Cd4ZnSe5 (I-4), temperature: 300 / DFT-r2SCAN / κ_L,c(300 K) from DFT (r2SCAN) + phonon BTE: 4.82 W m⁻¹ K⁻¹
Ni5GeO4(BO3)2 (Pmc21) / r2SCAN+U / frequency of the highest optical mode at q = 0 neglecting LO–TO splitting: 1384 cm⁻¹ / strength of the most intense infrared absorption line normalised to the summed strength of all lines: 17 % / maximum IR mode intensity: 2136 km/mol per formula unit / volume-normalised total infrared band strength: 75.54 km/mol per Å³ / frequency ω of the phonon with the highest infrared intensity: 1258 cm⁻¹
Sr4Zn3Ge (C2/m) / DFT-r2SCAN / crystallographic density D_x: 4.18 g cm⁻³ / energy relative to the most stable decomposition products: 33 meV/atom / atomization energy per atom: 2.28 eV/atom / density of states at the Fermi level: 0.56 per eV per atom
Al2CS (R-3m) / DFT-r2SCAN / crystallographic density D_x: 2.56 g cm⁻³ / energy relative to the most stable decomposition products: -31 meV/atom / atomization energy per atom: 5.16 eV/atom